S on O's site in InGaZnO4 [P2/m] (Ga and Zn ordered in rows, charge +3, spin 1/2, on the O site with 3 In and 1 Zn at a mean 2.12 Å, about C1 symmetry, nucleus: O with 1 Zn at 2.02 Å, 2 In at 2.16 to 2.20 Å and 1 S at 2.27 Å, 2.27 Å from the atom with the most spin) was studied in HSE06 (remark: this charge is never the stable one), where its principal ¹⁷O hyperfine value (smallest in size) equals -44.7 MHz, its principal ¹⁷O hyperfine value (middle in size) equals -45.4 MHz, its principal ¹⁷O hyperfine value (largest in size) equals -190 MHz and its core-polarization part of the isotropic ¹⁷O hyperfine coupling equals 41.7 MHz.